Formula; Method; Remark; Result
single Cu adatom on Mo(110) with Pd in a quarter of its top layer; r²SCAN+rVV10; the added element's arrangement is assumed; "shortest interatomic distance to Pd at the top of the lowest hopping barrier 2.43 Å; z_TS − z_top(clean) for the lowest-barrier hop 1.86 Å; QTAIM (Bader) charge at the saddle point of the lowest-barrier hop -0.09 e; abs(m_s) of the adatom from Hirshfeld partitioning, saddle point of the lowest-barrier hop 0.00 μB"
Cu adatom on Pd(110); GGA-PBEsol; -; "shortest interatomic distance to Pd at the top of the lowest hopping barrier 2.39 Å; z_TS − z_top(clean) for the lowest-barrier hop 1.04 Å; QTAIM (Bader) charge at the saddle point of the lowest-barrier hop 0.21 e; abs(m_s) of the adatom from Hirshfeld partitioning, saddle point of the lowest-barrier hop 0.00 μB"
single Ru atom adsorbed on a pseudomorphic Pd bilayer on W(110); r²SCAN+rVV10; "the adatom is metastable, as it's lower once it enters or rearranges the surface; the added element's arrangement is assumed"; "d_min(adatom–Pd) at the lowest-energy adsorption site 2.45 Å; vertical adatom height in the most favourable adsorption site, referenced to the clean surface's outermost atom 1.48 Å; Bader charge at the lowest-energy site 0.42 e; Hirshfeld spin moment (absolute value) of the adsorbed atom at its global-minimum adsorption site 2.94 μB"